{"compound": "ZrRh", "space_group": "Cmcm", "method": "LDA", "density of states within about 0.2 eV of the Fermi level [states/eV per atom]": 0.743, "mean Fermi velocity [10⁵ m/s]": 3.927}
{"compound": "In3Pd2Rh", "space_group": "P4/mmm", "method": "r²SCAN", "density of states within about 0.2 eV of the Fermi level [states/eV per atom]": 0.428, "Drude plasma energy (mean over directions) [eV]": 6.191, "Drude plasma energy (in the basal plane) [eV]": 6.267, "Drude plasma energy (along c) [eV]": 6.037, "resistivity times mean free path, ρλ (mean over directions) [10⁻¹⁶ Ω m²]": 10.70, "resistivity times mean free path, ρλ (in the basal plane) [10⁻¹⁶ Ω m²]": 9.985}
{"compound": "PtZr2Si2", "space_group": "Immm", "method": "LDA", "density of states within about 0.2 eV of the Fermi level [states/eV per atom]": 0.546}
{"compound": "SnFeCo2", "space_group": "P4/mmm", "method": "LDA", "density of states within about 0.2 eV of the Fermi level [states/eV per atom]": 1.093, "mean Fermi velocity [10⁵ m/s]": 2.156, "spin polarisation near the Fermi level [%]": -60.03, "largest spin moment on one atom [μB]": 2.694}